When InP (F-43m) with Ca on 6.25% of the In sites (1.2×10²¹ cm⁻³) (periodic array of neutral dopants, at the undoped r2SCAN+rVV10 lattice, no spin-orbit coupling) is calculated with LAK on r²SCAN geometries (remark: not checked against measurements), the VBM shift upon doping, with host-core alignment is 0.034 eV, the spectral weight PKm(k) of the valence band edge state is 94 %, the Ca share of the VB edge is 2.8 %, the conduction-band shift ΔEc relative to the undoped crystal, aligned at the host cores is 0.175 eV, the band-unfolding weight of the CBM state is 91 % and the percentage contribution of calcium to the conduction band minimum (CBM) is 0.2 %.
When NH3 adsorbed on a (321) molybdenum surface already carrying 1.8 acetylacetonate groups per square nanometer (1.67 nm² cell, acac: acetylacetonate) is calculated with r²SCAN+rVV10//rev-vdW-DF2 (remark: the same calculation in rev-vdW-DF2 missed its lab check on clean surfaces; the layer has a lower arrangement that the search missed; the clean surface's cell may differ in width), the E_ads − E_ads(clean surface), positive if weaker is 0.03 eV.
We ran PBEsol on HSE06 geometries on S(Si)-Zn(Si) in diamond cubic elemental silicon (No. 227) (charge +1, spin 1/2, about Cs symmetry, nucleus: Si with 4 Si at 2.35 to 2.36 Å, 3.81 Å from the atom with the most spin, mean of 2 alike, the higher in isotropic coupling's size of 2 such) (remark: probably depends on the cell's size) and found that its ∫(ρ↑ − ρ↓) dV over the atom's Voronoi cell is 0.016 electrons.
When Tc on Sn's site in rutile SnO2 (P42/mnm) (charge +2, spin 1/2, about D2h symmetry, nucleus: O with 1 Tc at 1.93 Å and 2 Sn at 2.14 to 2.17 Å, 1.93 Å from the atom with the most spin, mean of 4 alike) is calculated with r²SCAN on HSE06 geometries (remark: in a test radical the isotropic part was over 25% off the all-electron value), the ¹⁷O A_iso is -3.75 MHz and the anisotropic part b of the ¹⁷O hyperfine interaction (A∥ = a_iso + 2b) is -6.26 MHz.